DFT results

We ran r2SCAN+rVV10 on the reaction AsH3(g) → AsH2* + H* (dissociative adsorption; AsH2 goes to the In atom and H to the As atom) at two bonded surface atoms (bare In and bare As) on GaAs(110) clean surface (1.35 nm² cell) and found that its d(As-In) of the new bond, product is 2.61 Å and its d(H-As) of the new bond, product is 1.51 Å.